Calculations on Se substituting for Cl (Se_Cl) (6-fold site) in ordered Cs0.5Li0.5Cl (space group P4/nmm, no. 129) (1 in 16) with optB88-vdW (remark: doubtful: it includes the strain energy of another functional's geometry) yield a substitutional energy of 3.55 eV.

Calculations on Be2GeSiAsP3 (space group P1) with DFT-PBEsol yield a hole effective mass mh* harmonically averaged over directions of 0.260 m_0, a shear modulus (VRH average) of 63.80 GPa, a Young's modulus (Voigt–Reuss–Hill average) of 154.8 GPa, a Γ-point frequency of the computational cell's topmost phonon branch of 608.3 1/cm, an E_mix (ref. Be2GeSiP4 and Be2GeSiAs4, both I-4) of 3.577 meV/atom and an isotropic Poisson ratio (VRH) of 0.213.

Calculations on a neutral Pd vacancy (V_Pd) (site 2 of 2) in Au1 Mg4 Pd3 (space group R-3m, no. 166) (32-atom cell) with r2SCAN+SOC yield a D(E) averaged from about 0.4 eV below to about 0.4 eV above EF of 0.343 states/eV per atom.

With DFT (r2SCAN), we obtain for Cd substituting for Al (Cd_Al) (next to 6 Pt and 6 W) in Al1 Pt1 W1 (space group I-4m2, no. 119) (1 in 8) a cell parameter a of 4.107 Å, a length of lattice vector c of 21.91 Å, a ⟨d⟩ from the doped site to its 12 NNs of 2.859 Å and a ΔV/V (per-atom volumes) of 1.016 %.